mBJ gives tetragonal Hf3ZrSe8 (space group P-42m, No. 111) an effective mass of electrons of 0.32 mₑ.

PBEsol predicts that tetragonal Ca2TiSnO6 (space group P4/mmm, No. 123) (under 12 GPa pressure) (remark: doubtful) has an effective mass of electrons of 0.60 mₑ.

PBE gives Li4Cl3Br (space group C2/m) (+2.4% biaxial strain in the (010) plane, other dimensions held) an effective mass of electrons of 0.40 mₑ.

r²SCAN+D3(BJ) predicts that tetragonal Na3HI2 (space group P4/mmm, No. 123) has an effective mass of electrons of 0.67 mₑ.